Simulation summary

With DFT-r2SCAN, we obtain for LuTl₂ [No. 139] a volume of 26.5 Å³ per atom.

Calculations on GdBe13 [Fm-3c] with r2SCAN+rVV10 yield a volume of 9.5 Å³ per atom.